With r2SCAN+SOC, we obtain for the (010) surface of Pd6ZnIn5 (C2/m) (20.5 Å film) an electron work function of 4.52 eV.